Calculations on Ba3 N6 Np1 Th2 (C2/m) with r2SCAN yield a nearest neighbours (Np–N) of 2.26 Å, a nearest neighbours (Th–N) of 2.46 Å and a nearest neighbours (Ba–N) of 2.87 Å.